First-principles data

amorphous Si3N4 surface with 4.3 NH2 nm⁻² and 4.3 NH nm⁻², reaction Ru(tmm)(CO)3 → Ru(tmm)(CO)2* + CO (Ru(tmm)(CO)3 = tricarbonyl(trimethylenemethane)ruthenium) at a full inhibitor layer of acetylacetone (enol) (bound by Hacac + NH2* → C5H7O2* + NH3; 3.4 per nm²), less one molecule per cell,, supercell area of 1.16 nm² by optB88-vdW//r2SCAN+rVV10 (remark: not checked against measurements; its edge-sharing tetrahedra may be unusually reactive; one patch of a glass that a learned potential made; the slab has a lower form) -> reaction energy from the separated reactants to the adsorbed products 0.93 eV, energy of the separated products relative to the separated reactants 1.18 eV
dissociation of adsorbed Mo(CH3C(CH2)(CH3)N) into Mo* and CH3C(CH2)(CH3)N* on Mo(321) by rev-vdW-DF2 (remark: this method puts whole depositions too far uphill) -> Δ_rE for separately adsorbed species -0.14 eV
hydroxylated monoclinic ZrO2(-111), with 4.5 bridging OH per nm², reaction O-H* + MoCl5 → O-MoCl4* + HCl at a full inhibitor layer of butanethiol (bound by BuSH + OH* → C4H9S* + H2O; 3.0 per nm²), less one molecule per cell,, 1.33 nm² cell by HSE06-D3(BJ)//r2SCAN+rVV10 (remark: not checked against measurements) -> energy of the separated products relative to the separated reactants -1.36 eV
Ru(0001) (clean surface), reaction Hf(MeCp)2Me(OMe) → Hf(MeCp)2(OMe)* + Me* (Hf(MeCp)2Me(OMe) = methoxo(methyl)bis(methylcyclopentadienyl)hafnium) at a full inhibitor layer of butanethiol (bound by BuSH → C4H9S* + ½ H2; 5.7 per nm²), less one molecule per cell,, supercell area of 1.57 nm² by optB88-vdW//r2SCAN+rVV10 (remark: not checked against measurements; a product has no bond to the surface, and might desorb) -> reaction energy from the separated reactants to the adsorbed products 0.24 eV
the reaction Ti(CH3)* → Ti(CH2)* + H* on N/Ti-terminated TiN(100) by RPBE//rev-vdW-DF2 (remark: this method puts whole depositions too far uphill) -> Δ_rE for separately adsorbed species 0.83 eV
the reaction Ti(N(CH3)2)3(Cp)* → Ti(cyclo[CCHCHCHCH])(N(CH3)2)3* + H* on Si-terminated C49-TiSi2(021) (axes a < c < b) by rev-vdW-DF2 (remark: this method puts whole depositions too far uphill) -> Δ_rE for separately adsorbed species -0.51 eV
surface reaction Al(C2H5)3Cl(ads) + RuCl(CO)3(ads) → Al(C2H5)2Cl(ads) + Ru(C2H5)Cl(CO)3(ads) on Al-terminated RuAl(100) by rev-vdW-DF2 (remark: this method puts whole depositions too far uphill; a pose with a barely broken bond is lower) -> Δ_rE for separately adsorbed species 0.20 eV
reaction ZrI4* + SiCl3* → ZrI3* + SiCl3I* on Si-terminated ZrSi2(021) (axes c < a < b) by rev-vdW-DF2 (remark: this method puts whole depositions too far uphill) -> Δ_rE for separately adsorbed species 0.85 eV
surface step cyclo[CH(SiCl2)CHCHCHCH]* → cyclo[CH(SiCl)CHCHCHCH]* + Cl* on the Ni-terminated δ-Ni2Si(100) surface, axes b < a < c by RPBE//rev-vdW-DF2 (remark: not checked against measurements) -> Δ_rE for separately adsorbed species -0.03 eV
clean Si(001)-(2×1), reaction SiHCl3(g) → SiCl3* + H* (dissociative adsorption; SiCl3 goes to the Ge atom and H to the Si atom) at neighbouring atoms of two dimers in one row (bare Si and bare Ge), surface supercell of 2.36 nm² by r2SCAN+rVV10 (remark: not checked against measurements; the path was followed in a higher electronic state) -> product energy referenced to the separated reactants -2.05 eV
amorphous SiO2 with 4.1×10¹⁴ OH/cm², reaction O-[C5H13O2Si]* + Hf(NMe2)4 → O-Hf(NMe2)3* + [C5H13O2Si]NMe2 (Hf(NMe2)4 = tetrakis(dimethylamido)hafnium) at a full inhibitor layer of trimethoxy(propyl)silane (bound by Si(nPr)(OMe)3 + H* → SiC5H13O2* + CH4O; 2.8 per nm²), less one molecule per cell,, supercell area of 1.45 nm² by r2SCAN+rVV10 (remark: not checked against measurements; one patch of a glass that a learned potential made; the slab has a lower form) -> reaction energy from the separated reactants to the adsorbed products -0.16 eV, energy of the separated products relative to the separated reactants -0.58 eV
H-covered Si(001)-2×1 with rebonded SB steps, reaction BH3(g) + H* → BH2* + H2(g) (exchange with a surface group; the two bonds swap partners) at a surface Si atom that is rebonded to a step, 4.73 nm² cell by HSE06-D3(BJ)//r2SCAN+rVV10 (remark: not checked against measurements; other bonds change too) -> overall reaction energy, from separated reactants to separated products -0.79 eV, reaction energy from separated reactants to adsorbed products, before desorption -0.87 eV, product desorption energy 0.08 eV
elementary step CpAl(N(CH3)2)2* → CpAl(N(CH3)2)* + N(CH3)2* over NiAl(110) with mixed Al/Ni termination by r2SCAN+rVV10//rev-vdW-DF2 (remark: this method puts whole depositions too far uphill) -> Δ_rE for separately adsorbed species 0.19 eV
bare Cu(111), reaction Hf(MeCp)2Me(OMe) → Hf(MeCp)2(OMe)* + Me* (Hf(MeCp)2Me(OMe) = methoxo(methyl)bis(methylcyclopentadienyl)hafnium), 1.48 nm² cell by r2SCAN+rVV10 (remark: not checked against measurements) -> reaction energy from the separated reactants to the adsorbed products -1.20 eV
SiH2I2* dissociation to SiHI2* + H* on the CoSi2(110) surface exposing both Co and Si by rev-vdW-DF2 (remark: not checked against measurements) -> Δ_rE for separately adsorbed species -0.91 eV
the reaction SiH2Br* → SiHBr* + H* on Si-terminated TaSi2(10-12) by RPBE//rev-vdW-DF2 (remark: not checked against measurements; the surface itself rearranges) -> Δ_rE for separately adsorbed species -0.28 eV
AlHBr2* dissociation to AlHBr* + Br* on the Al3Sc(111) surface exposing both Al and Sc by RPBE//rev-vdW-DF2 (remark: this method puts whole depositions too far uphill) -> Δ_rE for separately adsorbed species -0.36 eV
reaction Ti(CH3)CpCl2* + H* → TiCpCl2* + CH4* on Al-terminated γ-TiAl(110) by optB88-vdW//rev-vdW-DF2 (remark: this method puts whole depositions too far uphill) -> Δ_rE for separately adsorbed species -0.69 eV
IrF6* dissociation to IrF5* + F* on the IrAl(110) surface exposing both Al and Ir by rev-vdW-DF2 (remark: this method puts whole depositions too far uphill; the surface itself rearranges) -> Δ_rE for separately adsorbed species -2.09 eV
B/P co-doped amorphous silica (3 B and 2 P per 14 Si, Si28B6P4O75 supercell), reaction B-O + HCl → B-Cl + H-O of one molecule with one B-O bond, lowest value found among bonds of this type by rev-vdW-DF2 on r2SCAN+rVV10 geometries (remark: the same calculation in r2SCAN+rVV10 missed its lab check on reaction energies; the glass is a bond-switching model; the attacked bond doesn't fully break) -> E(product) − E(empty glass) − E(free molecule) -0.42 eV
amorphous Al2O3 with 7.2 OH per nm², reaction MoCl5 → MoCl4* + Cl* at a full inhibitor layer of butanoic acid (bound by nPrCOOH + OH* → C4H7O2* + H2O; 4.5 per nm²), less one molecule per cell,, 1.11 nm² cell by HSE06-D3(BJ)//r2SCAN+rVV10 (remark: not checked against measurements; one patch of a glass that a learned potential made; the reference layer relaxed to a lower form; the slab has a lower form) -> reaction energy from the separated reactants to the adsorbed products -0.28 eV
4H-SiC(0001), with one OH on each top Si atom, reaction O-H* + Ru(EtCp)2 → O-Ru(EtCp)* + EtCpH (Ru(EtCp)2 = bis(ethylcyclopentadienyl)ruthenium), 0.98 nm² cell by optB88-vdW//r2SCAN+rVV10 (remark: not checked against measurements; on the hexagonally stacked one of this polytype's two terraces) -> energy of the separated products relative to the separated reactants 1.28 eV
porous OSG low-k dielectric (SiCOH) with Si:CH3 = 3:2 (represented by Si27C18O45H54), reaction Si-O + HF → Si-F + H-O of one molecule with one Si-O bond, averaged over 3 representative bonds by PBE0-D3(BJ) on r2SCAN+rVV10 geometries (remark: the same calculation in r2SCAN+rVV10 missed its lab check on reaction energies; the glass is a bond-switching model) -> E(product) − E(empty glass) − E(free molecule) -0.18 eV
surface reaction cyclo[CH(O)CH2CH2CHCHCH](ads) → cyclo[CH(O)CH2CHCHCHCH](ads) + H(ads) on Rh(111) by rev-vdW-DF2 (remark: not checked against measurements) -> Δ_rE for separately adsorbed species -0.17 eV
amorphous Ta2O5 with 4.7×10¹⁴ OH/cm², reaction O-[C3H9Si]* + HfCl4 → O-HfCl3* + [C3H9Si]Cl at a full inhibitor layer of (dimethylamino)trimethylsilane (bound by SiMe3(NMe2) + H* → SiC3H9* + C2H7N; 3.9 per nm²), supercell area of 1.27 nm² by HSE06-D3(BJ)//r2SCAN+rVV10 (remark: not checked against measurements; one patch of a glass that a learned potential made; the slab has a lower form) -> reaction energy from the separated reactants to the adsorbed products 0.57 eV, energy of the separated products relative to the separated reactants -0.01 eV
CH3CHCH2(ads) → CH3CHCH(ads) + H(ads) on Al-terminated θ-phase CuAl2(001) by optB88-vdW//rev-vdW-DF2 (remark: not checked against measurements) -> Δ_rE for separately adsorbed species -0.01 eV
dissociation of adsorbed C2 into 2 C adatoms on Al/Co-terminated CoAl(110) by r2SCAN+rVV10//rev-vdW-DF2 (remark: not checked against measurements; the program warned about an electronic state; the slab's lower magnetic state isn't used) -> Δ_rE for separately adsorbed species -0.33 eV
W(110) with 5.3 Cl per nm² on its terrace, etch step *WOCl + *Cl → WOCl2(g) (the W is an adatom, and takes Cl from the terrace), 1.13 nm² cell by r2SCAN+rVV10 (remark: not checked against measurements; the open-shell product is less sure) -> ΔE to the separated products 5.55 eV, E_des of the gaseous product 4.87 eV, product desorption energy from the most stable adsorption geometry found 5.39 eV
amorphous WO3 surface bearing 4.1 OH groups per square nanometer, a model of the native oxide on W metal, reaction BuPO3H2 → PC4H11O3(H)* (in which the surface's O-H bond parts, with what it took from the surface in brackets; BuPO3H2 = butylphosphonic acid), supercell area of 1.46 nm² by rev-vdW-DF2//r2SCAN+rVV10 (remark: not checked against measurements; one patch of a glass that a learned potential made) -> reaction energy from the separated reactants to the adsorbed products -1.57 eV
the reaction H2O* + Cl* → HCl* + OH* on Al-terminated Al3Ta(110) by RPBE//rev-vdW-DF2 (remark: not checked against measurements) -> Δ_rE for separately adsorbed species 0.42 eV
fluorinated β-Ga2O3(010) with 11.6×10¹⁴ F/cm², ligand transfer F* + GeCl4 → Cl* + GeFCl3, which hands Cl to a top Ga atom (originally bonded to 3 F and 2 O), cell area 1.37 nm² by RPBE//r2SCAN+rVV10 (remark: not checked against measurements; the ligand ends on another atom; the surface is metastable, as it has a lower form) -> net reaction energy including product desorption, relative to the separated reactants -0.11 eV, E_des of the gaseous product -0.73 eV
reaction RhCl(PF3)2* + AlCl2* → Rh(PF3)2* + AlCl3* on the Al/Rh-terminated RhAl(110) surface by optB88-vdW//rev-vdW-DF2 (remark: this method puts whole depositions too far uphill) -> Δ_rE for separately adsorbed species -0.74 eV